First-principles data

* zinc-blende SiC, Au at the C position (Au_C), charge +3, no free-carrier scattering, 1e20 defects/cm³: r2SCAN + T-matrix and Boltzmann transport (remark: this method missed its lab check on dopants that give free carriers; the defect's scattering is probably a little low) suppression of the phonon thermal conductivity at 300 K 68 %, excess thermal resistivity at 300 K 4.3 m K/kW